First-principles data

wurtzite ZnO [P6₃mc], complex of a silicon substitutional on zinc and a sodium substitutional on zinc, charge +1, C1 symmetry, local vibrational mode: the highest of 4, mainly a stretch of O-Si | PBEsol at r²SCAN's lattice (remark: its lab check passed, but had no case like this) | harmonic wavenumber: 872 cm-1